Simulation summary

ordered Cd0.5Hg0.5S0.5Te0.5 (No. 25)
functional: PET-OMAD-S (machine-learned potential)
GH: 12.71 GPa
E_VRH: 35.04 GPa
ν (Hill average): 0.379
vL (polycrystal): 3.126 km s⁻¹
aggregate shear-wave velocity VS: 1.382 km s⁻¹
θD from elastic constants: 150.3 K

Pt3Cd (Cmmm)
functional: HSE06
atomic volume: 15.9 A^3/atom

ScRbGeBr6 (No. 149)
functional: DD-RSH-CAM
calculated min. direct gap: 5.424 eV

SnTe2 (P63/mmc)
functional: r²SCAN+rVV10
atomic volume: 30.9 A^3/atom

ordered Cd0.2Zn0.8S0.2Se0.8 (No. 119)
functional: LDA
conduction-band effective mass: 0.08 m0

nickel carbide Ni2C (No. 140), external pressure of 8 GPa
functional: r²SCAN
atomic volume: 8.4 A^3/atom

In3SbSe2 (No. 71), external pressure of 0.5 GPa
functional: LDA
remark: without LO-TO splitting
highest-frequency Γ mode without LO–TO splitting: 172 1/cm

Y3SbBi2 (No. 164)
functional: MACE-MPA-0 (machine-learned potential)
single-crystal elastic constant C44: 43.40 GPa
ν (Hill average): 0.255
vL (polycrystal): 3.657 km s⁻¹
aggregate shear-wave velocity VS: 2.097 km s⁻¹
θD from elastic constants: 220.0 K